Computed values

Task: estimate the HSE06 (relaxed in HSE06) result for self-trapped holes (a peroxide at charge +2) in amorphous In-Ga-Zn oxide (In:Ga:Zn = 10:1:1) (on atoms within a few Å of an O site at the top of the valence band, originally bonded to Zn at 2.08 Å, In at 2.10 Å, In at 2.11 Å, In at 2.21 Å) (remark: a learned potential made the glass; not checked against measurements, and a related check on crystals missed; one site in one model).
Answer: trap depth Ec − Et (0/+2) 1.34 eV, trap depth Ec − Et (+1/+2) 0.84 eV, trap depth Ec − Et (0/+1) 1.84 eV, trap level Et − Ev (0/+2) 0.80 eV, trap level Et − Ev (+1/+2) 1.30 eV and trap level Et − Ev (0/+1) 0.30 eV